Simulation summary

rev-vdW-DF2 gives the dissociation of adsorbed CH2C(C)CHC to adsorbed CH2CCHC and C on the Ru(0001) surface with atomic oxygen preadsorbed at a coverage of 9.8 nm⁻² (slab area 1.02 × 10⁻¹⁴ cm² per cell) (remark: this method missed its lab check on clean surfaces' barriers; the barrier may be too high, as the path starts above the reactants' lowest state) an energy of the transition state less that on the clean surface, both relative to the gas of 2.48 eV.
RPBE//rev-vdW-DF2 predicts that the surface reaction RhH(PF3)4_ads → RhH(PF3)3_ads + PF3_ads on Rh(111) with a P precoverage of 5.1 × 10¹⁴ atoms/cm² (slab area 1.57 × 10⁻¹⁴ cm² per cell) (remark: it binds differently on the clean surface; the clean surface's cell may differ in width; the clean surface's value is doubtful) has an energy of the transition state less that on the clean surface, both relative to the gas of 0.07 eV.
RPBE//rev-vdW-DF2 gives the reaction Cu(acac)2* → Cu(CH3C(O)CHC(CH2)O)(acac)* + H* on Al-terminated θ-CuAl2(001) precovered with 21.9 Cu per nm² (1.83 nm² cell, acac: acetylacetonate) (remark: counts from the reactant's rearranged layer; the top may be too high, as its layer is in a higher form than the reactant's; the layer is metastable; the clean surface was searched harder than the layer; it binds differently on the clean surface) an energy of the transition state less that on the clean surface, both relative to the gas of 1.97 eV.
RPBE//rev-vdW-DF2 predicts that the reaction MoO2Cl2* + H* → MoO2Cl* + HCl* on Mo(110) precovered with 5.3 H per nm² (1.12 nm² cell) (remark: only an estimate, as no saddle converged; the clean surface's value is doubtful) has an energy of the transition state less that on the clean surface, both relative to the gas of 0.34 eV.
RPBE//rev-vdW-DF2 gives the reaction CO2* → CO* + O* on Si-terminated tetragonal MoSi2(112) precovered with 7.3 O per nm² (1.24 nm² cell) (remark: the layer has a lower arrangement that the search missed; the surface itself rearranges; counts from the reactant's rearranged layer; the top may be too high, as its layer is in a higher form than the reactant's; may include a further rebuilding of the surface; only an estimate, as no saddle converged) an energy of the transition state less that on the clean surface, both relative to the gas of -0.25 eV.
optB88-vdW//rev-vdW-DF2 predicts that the reaction Ti(N(CH3)2)4* → Ti(N(CH3)2)3* + N(CH3)2* on Si-terminated C54-TiSi2(111) precovered with 8.8 Cl per nm² (slab area 1.82 × 10⁻¹⁴ cm² per cell) (remark: the same calculation in rev-vdW-DF2 missed its lab check on clean surfaces' barriers; the surface itself rearranges; the layer rearranges into a higher form than its reference, and a lower one may exist; may include a further rebuilding of the surface; the clean surface was searched harder than the layer; only an estimate, as no saddle converged; it binds differently on the clean surface) has an energy of the transition state less that on the clean surface, both relative to the gas of 1.24 eV.
r2SCAN+rVV10//rev-vdW-DF2 gives the reaction IrF* → Ir* + F* on Ir(211) precovered with 7.3 CO per nm² (slab area 1.09 × 10⁻¹⁴ cm² per cell) (remark: the same calculation in rev-vdW-DF2 missed its lab check on clean surfaces' barriers; the layer has a lower arrangement that the search missed) an energy of the transition state less that on the clean surface, both relative to the gas of 0.51 eV.
r2SCAN+rVV10//rev-vdW-DF2 predicts that the reaction Ni(acac)2* → Ni(CH3C(O)CC(CH3)O)(acac)* + H* on Al/Ni-terminated NiAl(110) precovered with 12.2 Al per nm² (1.64 nm² cell, acac: acetylacetonate) (remark: the same calculation in rev-vdW-DF2 missed its lab check on clean surfaces' barriers; it binds differently on the clean surface) has an energy of the transition state less that on the clean surface, both relative to the gas of -1.98 eV.